Simulation summary

HSE06 run on 4H-SiC, S_Si-Va_Si pair, in the lowest-energy configuration along its migration path (remark: a rival form or path lies close; not checked against measurements) finished: relaxation volume (charge -2, Fermi level at the valence band top) = -1.2 Å³, relaxation volume (charge -2, Fermi level at the conduction band bottom) = -2.0 Å³